Computed values

When an arsenic–nitrogen defect pair (As(Si)–N(C)) in 4H-silicon carbide (4H polytype, charge +1, spin 1/2, on the hexagonal site of C and the quasi-cubic site of Si, about Cs symmetry, nucleus: C with 3 Si at 1.88 to 1.91 Å and 1 As at 1.92 Å, 1.92 Å from the atom with the most spin, mean of 2 alike) is calculated with HSE06, the carbon-13 contact hyperfine coupling is 12.5 MHz, the ¹³C anisotropic hyperfine parameter b (A∥ = a + 2b) is 4.97 MHz, the Voronoi atomic spin population ρ is 0.050 electrons, the s contribution to the site's PAW-sphere spin magnetisation is 0.003 electrons and the PAW-sphere p spin population of the atom is 0.019 electrons.